Simulation summary

Ru (P63/mmc), F-F pair (F off-centre on a vacant Ru site), 96-site supercell
functional: PBEsol on rescaled r2SCAN geometries
remark: the same calculation in r2SCAN missed its lab check on indium's pairs in Cu and Ag; may include binding to the vacancy beside F; the two sharing one site, which wasn't tried, may be lower
binding energy (of the most stable configuration found, positive if they attract): 1.520 eV

Mo (Im3̄m, no. 229), Al-P complex formed by replacing two Mo atoms with one Al and one P, 108-site supercell, 2.90 Å apart, on lattice sites 2.73 Å apart, sharing no host neighbours
functional: PBEsol on rescaled r2SCAN geometries
remark: the same calculation in r2SCAN missed its lab check on indium's pairs in Cu and Ag
binding energy (positive if they attract): -0.398 eV